fourth intermediate in the aqueous cleavage of the Si-N bond of Si(NH2)2(OH)-NHSiH3 (a cluster model of silicon nitride) by water (helped by F⁻), 3 further explicit waters, etchant at 1 mol/L, associative path; at this point: adduct / ωB97M-V/SMD//B3LYP-D4 / Si-N Wiberg bond order (bond to the leaving group): 0.37 / intrinsic atomic orbital charge on the central Si: 1.75 e / intrinsic atomic orbital charge on the leaving N: -0.95 e
hydroxyl-covered monoclinic HfO2(-111) with OH densities of 2.3 nm⁻² (terminal) and 2.3 nm⁻² (bridging), O atom (bonded to Mo, and to Hf of the surface) of intact adsorbed MoO2Cl2, adsorption density 0.76 nm⁻² / r2SCAN ΔSCF on r2SCAN+rVV10 geometries (remark: its lab check passed, but had no case like this) / core-level O 1s binding energy (from the vacuum level of the adsorbate-free surface, calibrated to one measured line): 535.92 eV / core-level O 1s binding-energy shift (relative to the substrate's own line): 0.72 eV / initial-state part of the O 1s shift (relative to the substrate's own line): 0.97 eV / final-state (screening) part of the O 1s shift (relative to the substrate's own line): -0.25 eV